Computed values

Formula; Space group; Case; Method; Remark; Magnetic moment [Bohr magnetons per atom]
HfNbV2O8; Pmmm; -; PBEsol; -; 0.24
MnFe6(100) surface; C2/m; 8.9 Å thick; PBE; -; 2.23
MnGa; -; (110) film, ≈9-Å-thick layer, film plane {100} in the underlying cubic frame, outermost Ga exchanged for Pt; WC; -; 1.48
K4MnZnTe4; I222; -; BLYP; -; 0.50
Fe2CoNi; P4/mmm; -; PBE; -; 1.98
Na2MnCl4(010) surface; Pbam; 18.1 Å thick; revPBE; -; 0.71
IrV; -; (110) film, ~8 Å thick, outermost Ir replaced by Pt; LDA; -; 0.00
MgCoF4; Cmmm; (010) surface, 6.6 Å film; PBE+U; -; 0.50
CrOCl; Pmmn; sheet, 2 layers; rVV10; -; 1.00
TiCrN2; P4/mmm; (110) surface, 8.4 Å film; r2SCAN; -; 0.73
CaMnSi; P4/nmm; -; RPBE; -; 0.69
Fe3NiB4; Pm; -; PBE; -; 0.30
Cr3Fe2(100) surface; C2/m; 5.7 Å thick; LDA; -; 0.39
CsCl-type BeCo(110) surface; -; 7.3 Å thick; PBE; -; 0.35
Na4CuPdF8; P-1; -; HSE06; -; 0.07
Cr2TiS4; C2/m; -; HSE06; -; 0.86
CdMnS2; R3m; (11-20) surface, 8.2 Å film; HSE06; not the ground state; 1.25
Fe2STe; P21/m; sheet, 1 layer; PBE+D3(BJ); doubtful; 0.25
CaCu5-type YNi5; -; -; r2SCAN; -; 0.30
ReAg2Cl6; R-3; -; r2SCAN+rVV10; -; 0.33
RhCo(11-20) surface; P-6m2; 6.5 Å thick; PBE; -; 1.36
PdPt; -; (101) film, ≈11-Å-thick layer, film plane {111} in the underlying cubic frame, outermost Pd exchanged for Rh; PBE; -; 0.37
CaRuO3; I4/mcm; -; HSE06; -; 0.40
CuO; -; (101) film, ~8 Å thick, outermost O replaced by S; r2SCAN; -; 0.12